DFT results

ordered Sn0.2Si0.8 (Imma), neutral Si_i, 50 atoms/cell / r²SCAN (remark: doubtful) / total spin magnetic moment of the cell 0.500 μB / largest on-site spin moment 0.108 μB
HgIn2PbICl3 (Cm) / r²SCAN / formation energy per atom -0.89 eV/atom
Mg2Pt5Cu (I4/mmm), neutral Cu_Mg, 32 atoms/cell / GGA-PBEsol / D(E) averaged from about 0.4 eV below to about 0.4 eV above E_F 0.626 states/eV per atom
Sr2Rh4InAs3 (P-4m2), neutral v_Rh (site 1 of 3), pure-element reservoirs, 30-atom supercell / OFR2 (remark: doubtful: it includes the strain energy of another functional's geometry) / E_f 0.97 eV